Computed values

DFT (r2SCAN) run on Ag-for-Cu substitution in amorphous Cu50Ta50, mean over sites (remark: this method missed its lab check; a learned potential made the glass; only 2 sites gave a value; sites were chosen for an easy hop of the host's atom) finished: vacancy-hop activation energy relative to Cu self-diffusion (migration barrier difference minus binding energy) = -0.39 eV
PBEsol on r2SCAN geometries run on Mo-for-Cu substitution in amorphous Cu50Ta50, mean over sites (remark: the same calculation in r2SCAN missed its lab check; a learned potential made the glass; only 1 site gave a value; sites were chosen for an easy hop of the host's atom) finished: vacancy-hop activation energy relative to Cu self-diffusion (migration barrier difference minus binding energy) = 0.04 eV